{"formula": "CaHg", "case": "(110)-oriented slab, ≈10-Å-thick layer", "xc": "WC", "DOS near E_F (about ±0.2 eV) [states/eV per atom]": 0.752}
{"formula": "InAlS2Se", "sg": "Cmc21, No. 36", "xc": "HSE06+D3", "directionally averaged hole effective mass (harmonic mean) [m0]": 0.878}
{"formula": "Ba2P7Br", "sg": "P21/m, No. 11", "case": "Ge_P center (site 5 of 5), 1 in every 28 substituted", "xc": "BLYP+D3", "remark": "doubtful: it includes the strain energy of another functional's geometry", "substitutional energy [eV]": 1.31}
{"formula": "ordered AlTeCl0.5Br0.5", "sg": "Cm, No. 8", "case": "V_Cl^{0} center, 36-atom supercell", "xc": "PBEsol+SOC", "total spin magnetic moment of the cell [μB]": 0.997, "largest on-site spin moment [μB]": 0.174, "maximum absolute local orbital moment [μB]": 0.008}
{"formula": "CdHg3STe3", "sg": "Amm2", "case": "As substituting for S, 1 in 4", "xc": "LDA", "substitutional energy [eV]": 1.05}
{"formula": "LaCrF6(001) surface", "sg": "Fm-3m, No. 225", "case": "slab thickness = 8.4 Å", "xc": "PBEsol+U", "E_vac − E_VBM [eV]": 7.15}
{"formula": "InAl3P2Sb2", "sg": "P3m1", "case": "(11-20) surface, 4.2 Å film", "xc": "HSE06", "EA [eV]": 3.49}
{"formula": "TiCoSi", "sg": "P4/nmm, No. 129", "case": "V_Ti^{0} center, 24-atom cell, chemical potentials of the pure elements", "xc": "HSE06", "remark": "doubtful: it includes the strain energy of another functional's geometry", "formation energy E_f [eV]": 3.96}
{"formula": "Ca3GeN3", "sg": "R-3", "xc": "mBJ", "directionally averaged hole effective mass (harmonic mean) [m0]": 1.328}
{"formula": "YPtSi", "sg": "Pnma, No. 62", "case": "Zr_Y center, 1 in every 8 substituted", "xc": "r2SCAN", "lattice constant a [Å]": 6.978, "cell length b [Å]": 4.263, "c [Å]": 7.412, "average of the 16 shortest interatomic distances from the doping site [Å]": 3.175, "relative change in volume per atom [%]": -1.304}
{"formula": "Cs3Ag2Cl3Br2(100) surface", "sg": "I4/mmm, No. 139", "case": "slab thickness = 7.7 Å", "xc": "BEEF-vdW", "EA [eV]": 2.98}
{"formula": "IrNi3Ge2", "sg": "Pmc21, No. 26", "case": "Al_Ge center (next to 4 Ir and 5 Ni), 1 in every 8 substituted", "xc": "HSE06", "substitutional energy [eV]": -0.74}